When Zr2O2SeS in P4mm, no. 99 is calculated with r2SCAN+rVV10, the volume is 14 Å^3/atom.

We ran r2SCAN+rVV10 on Mg3In3Bi in Cmmm, no. 65 and found that its volume is 24 Å^3/atom.

We ran r2SCAN+rVV10 on zinc-blende Ge0.5Si0.5 in F-43m, no. 216 and found that its volume is 21 Å^3/atom.

When TaP in I41md, no. 109 is calculated with DFT (r2SCAN), the volume is 16 Å^3/atom.